A surface Hf atom (bonded to 4 O, and to O of the adsorbate; 0.9 Å below the adsorbate-free surface's top heavy atom) beside reacted HCOOH (split into CHO2 (on Hf) and H (on O)) on bare m-HfO2(001) surface (adsorption density 0.95 nm⁻²) was studied in HSE06 ΔSCF on r2SCAN+rVV10 geometries (remark: its lab check passed, but had no case like this; the surface is metastable, as it has a lower form; other products may be lower; less sure for a transition metal in a compound), where its core-level Hf 4f7/2 binding-energy shift (relative to the substrate's own line) equals 0.15 eV.